Computed values

When In5SbPAs3 in P1, No. 1 is calculated with RPBE (remark: doubtful: it includes the strain energy of another functional's geometry), the mixing enthalpy with respect to C2 In5P2As3 and C2 In5Sb2As3 is 5.768 meV atom⁻¹.

We ran GGA-PBEsol on In10SbP3As6 in P1, No. 1 and found that its mixing enthalpy with respect to C2 In5P2As3 and C2 In5Sb2As3 is 5.899 meV atom⁻¹.